DFT results

| Formula | Case | Method | Remark | Energy of reaction for ligand uptake [eV] |
|---|---|---|---|---|
| (10-14)-oriented NiCl2 surface | reaction Ni* + Cl* + HBr(g) → NiBr* + HCl(g) at a top Ni atom (originally bonded to 5 Cl), 1.44 nm² cell | HSE06-D3(BJ)//r2SCAN+rVV10 | not checked against measurements | -0.19 |
| five-coordinate site of GaF3(01-12) | reaction Ga(CH3)* + F* + CH4(g) → Ga(CH3)2* + HF(g) at a top Ga atom (originally bonded to 5 F), 2.01 nm² cell | HSE06-D3(BJ)//r2SCAN+rVV10 | not checked against measurements; a state may be metastable | 1.61 |
| amorphous AlOF | reaction Al* + F* + HCOOH(g) → Al(HCOO)* + HF(g) at a top Al atom (originally bonded to 4 F and 2 O), in a rebuilt form of the surface, 1.39 nm² cell | HSE06-D3(BJ)//r2SCAN+rVV10 | not checked against measurements; one site of one small amorphous model | -0.76 |
| fluorinated wz-ZnO(10-10), 11.9 F nm⁻² | reaction Zn* + F* + SiCl4(g) → ZnCl* + SiFCl3(g) at a top Zn atom (originally bonded to 4 F and 1 O), 1.34 nm² cell | RPBE//r2SCAN+rVV10 | not checked against measurements; the surface is metastable, as it has a lower form | -0.83 |
| bare TiO2 anatase (101) | reaction Ti* + Hhfac(g) → Ti(hfac)* + H* (on O) at a top Ti atom (originally bonded to 5 O), 1.55 nm² cell | HSE06-D3(BJ)//r2SCAN+rVV10 | not checked against measurements | -1.47 |
| (111)-oriented SrF2 surface | reaction Sr* + F* + C2H6(g) → Sr(C2H5)* + HF(g) at a top Sr atom (originally bonded to 7 F), 1.29 nm² cell | ωB97M-V//r2SCAN+rVV10 | not checked against measurements | 3.25 |
| HfF4(100) | reaction Hf* + PMe3(g) → Hf(PMe3)* at a top Hf atom (originally bonded to 6 F), 1.52 nm² cell | HSE06-D3(BJ)//r2SCAN+rVV10 | not checked against measurements | -1.81 |
| fluorinated m-HfO2(-111), F areal density 18.3 × 10¹⁴ cm⁻² | reaction Hf* + F* + Zn(C2H5)2(g) → Hf(C2H5)* + ZnF(C2H5)(g) at a top Hf atom (originally bonded to already come out onto the surface, 6.3 Å from its site, and has 6 F), in a rebuilt form of the surface, 1.31 nm² cell | RPBE//r2SCAN+rVV10 | not checked against measurements; the surface has many rebuilt forms, and lower ones may exist; the surface is metastable, as it has a lower form | 1.22 |
| LiF(100) | reaction Li* + F* + Ga(NMe2)3(g) → Li(NMe2)* + GaF(NMe2)2(g) at a top Li atom (originally bonded to 5 F), 1.18 nm² cell | rev-vdW-DF2//r2SCAN+rVV10 | not checked against measurements | 2.21 |
| (0001)-oriented LaF3 surface | reaction La* + F* + Sn(acac)2(g) → La(acac)* + SnF(acac)(g) at a top La atom (originally bonded to 9 F), 1.33 nm² cell | rev-vdW-DF2//r2SCAN+rVV10 | not checked against measurements | -0.20 |
| bare monoclinic HfO2(-111) | reaction Hf(tfac)2* + Htfac(g) → Hf(tfac)3* + H* (on O) (tfac = trifluoroacetylacetonate) at a top Hf atom (originally bonded to 6 O), 1.31 nm² cell | r2SCAN+rVV10 | not checked against measurements; a state may be metastable; crowded by its periodic images; the last uptake includes an O atom's return to its site | -0.30 |
| surface-fluorinated α-Al2O3(0001), 10.2 F nm⁻² | reaction Al(NMe2)2* + F* + Ga(NMe2)3(g) → Al(NMe2)3* + GaF(NMe2)2(g) at a top Al atom (originally bonded to 3 F and 3 O), in a rebuilt form of the surface, 1.37 nm² cell | ωB97M-V//r2SCAN+rVV10 | not checked against measurements; a state may be metastable; the starting site has a lower form; the surface has many rebuilt forms, and lower ones may exist | 0.55 |
| clean (100) surface of NiO | reaction Ni* + HCOOH(g) → Ni(HCOO)* + H* (on O) at a top Ni atom (originally bonded to 5 O), 1.38 nm² cell | rev-vdW-DF2//r2SCAN+rVV10 | not checked against measurements | -1.30 |
| δ-ZnCl2(100) surface | reaction Zn(CH3)* + Cl* + CH4(g) → Zn(CH3)2* + HCl(g) at a top Zn atom (originally bonded to 4 Cl), 1.82 nm² cell | r2SCAN+rVV10 | not checked against measurements; a state may be metastable | 2.22 |
| SnO2 (rutile, P4₂/mnm, clean (110) surface) | reaction Sn(acnac)* + Hacnac(g) → Sn(acnac)2* + H* (on O) (acnac = 4-iminopent-2-en-2-olate) at a top Sn atom (originally bonded to 5 O), 1.29 nm² cell | HSE06-D3(BJ)//r2SCAN+rVV10 | not checked against measurements; a state may be metastable; sensitive to the slab's thickness | 0.05 |
| (100)-oriented β-ZrF4 surface | reaction ZrH* + F* + H2(g) → ZrH2* + HF(g) at a top Zr atom (originally bonded to 6 F), 1.54 nm² cell | r2SCAN+rVV10 | not checked against measurements | 2.19 |
| clean (01-12) surface of Cr2O3 | reaction Cr(acac)* + Hacac(g) → Cr(acac)2* + H* (on O) at a top Cr atom (originally bonded to 5 O), 1.32 nm² cell | rev-vdW-DF2//r2SCAN+rVV10 | not checked against measurements; a state may be metastable; crowded by its periodic images | -1.44 |
| β-Si3N4(0001) at a coverage of 6.0 F nm⁻² plus 6.0 NH nm⁻² | reaction Si* + F* + Hhfac(g) → Si(hfac)* + HF(g) at a top Si atom (originally bonded to 3 N and 1 F), 1.50 nm² cell | ωB97M-V//r2SCAN+rVV10 | not checked against measurements | 0.47 |
| amorphous SiO2 with 4.1 F per nm² | reaction Si* + F* + Hacac(g) → Si(acac)* + HF(g) at a top Si atom (originally bonded to 3 O and 1 F), 1.45 nm² cell | ωB97M-V//r2SCAN+rVV10 | not checked against measurements; a state may be metastable; one patch of a glass that a learned potential made | 0.33 |
| bare β-Ga2O3(010) | reaction Ga(CH3COO)* + CH3COOH(g) → Ga(CH3COO)2* + H* (on O) at a top Ga atom (originally bonded to 3 O), 1.37 nm² cell | r2SCAN+rVV10 | not checked against measurements; a state may be metastable; the surface is metastable, as it has a lower form | -3.19 |
| (001)-oriented CuCl2 surface | reaction CuBr* + Cl* + HBr(g) → CuBr2* + HCl(g) at a top Cu atom (originally bonded to 4 Cl), 1.67 nm² cell | RPBE//r2SCAN+rVV10 | not checked against measurements; a lower magnetic state may exist; its electronic state is in doubt | -0.11 |
| adsorbate-free In2O3(111) (bixbyite) | reaction In(dmae)2* + Hdmae(g) → In(dmae)3* + H* (on O) (dmae = 2-dimethylaminoethoxide) at a top In atom (originally bonded to 5 O), 1.78 nm² cell | rev-vdW-DF2//r2SCAN+rVV10 | not checked against measurements; a state may be metastable; crowded by its periodic images; the last uptake includes an O atom's return to its site | -0.61 |
| β-ZrF4(100) | reaction Zr* + CH3CN(g) → Zr(CH3CN)* at a top Zr atom (originally bonded to 6 F), 1.54 nm² cell | rev-vdW-DF2//r2SCAN+rVV10 | not checked against measurements | -1.36 |
| Ru(0001) with an adatom | reaction RuCl2(CO)2* + CO(g) → RuCl2(CO)3* at the added Ru atom (originally bonded to 3 Ru), 1.57 nm² cell | RPBE//r2SCAN+rVV10 | not checked against measurements; a ligand lies nearer to the terrace than to the adatom; a state may be metastable; its electronic state is in doubt | -0.97 |